{"formula": "hydroxylated (001) surface of monoclinic HfO2 with 7.6 bridging OH groups per nm²", "case": "O atom (bonded to C, and to 2 Hf of the surface; accepting an H bond from O) of intact adsorbed CO2, coverage 0.95 × 10¹⁴ cm⁻²", "xc": "HSE06 ΔSCF on r2SCAN+rVV10 geometries", "remark": "its lab check passed, but had no case like this; a bond of the surface opens", "O 1s binding energy (referenced to the vacuum level of the adsorbate-free surface, calibrated to one measured line) [eV]": 536.86, "ΔE_B(O 1s) relative to the substrate line [eV]": 1.55}
{"formula": "pristine am-Al2O3 surface", "case": "surface O atom (bonded to 2 Al, and to Zr of the adsorbate; 0.2 Å above the adsorbate-free surface's top heavy atom; one of 2 alike) beside reacted ZrCl4 (split into Cl3Zr (on Al and O) and Cl (on Al)), coverage 0.90 × 10¹⁴ cm⁻²", "xc": "HSE06 ΔSCF on r2SCAN+rVV10 geometries", "remark": "its lab check passed, but had no case like this; one small patch, and a learned potential made the glass; other products may be lower", "O 1s binding energy (referenced to the vacuum level of the adsorbate-free surface, calibrated to one measured line) [eV]": 537.24, "ΔE_B(O 1s) relative to the substrate line [eV]": 0.41}
{"formula": "bare, unpassivated (-111) surface of the monoclinic polymorph of ZrO2", "case": "surface O atom (bonded to 2 Zr, and to O of the adsorbate; 0.1 Å above the adsorbate-free surface's top heavy atom) beside intact adsorbed O3, coverage 0.75 × 10¹⁴ cm⁻²", "xc": "r2SCAN ΔSCF on r2SCAN+rVV10 geometries", "remark": "its lab check passed, but had no case like this; less sure, as electrons probably drifted into a level that the hole pulls down", "O 1s binding energy (referenced to the vacuum level of the adsorbate-free surface, calibrated to one measured line) [eV]": 537.26, "ΔE_B(O 1s) relative to the substrate line [eV]": 2.11, "final-state contribution to the O 1s core-level shift relative to the substrate peak [eV]": 0.29}
{"formula": "bare hexagonal La2O3(0001)", "case": "O atom (bonded to C, and to 2 La of the surface) of intact adsorbed HCOOH, coverage 0.83 per nm²", "xc": "r2SCAN ΔSCF on r2SCAN+rVV10 geometries", "remark": "its lab check passed, but had no case like this; at best metastable, as a reacted form is lower; a bond of the surface opens; a little less sure, as it converged slowly", "O 1s binding energy (referenced to the vacuum level of the adsorbate-free surface, calibrated to one measured line) [eV]": 535.16}